We ran r2SCAN, without spin-orbit coupling, at 300 K on Ge2 O7 Tl2 in P21/c and found that its electron DOS mass is 0.20 m₀ and its m*_DOS,h is 3.36 m₀.